With PBEsol+DMFT at 600 K with a fixed double counting, paramagnetic, we obtain for cubic BaMnIn₃ in Pm3̄m, No. 221 a paramagnet's gap by DMFT of 0.0 eV, an instantaneous local moment by DMFT of 2.93 μB and a lasting local moment by DMFT of 2.49 μB.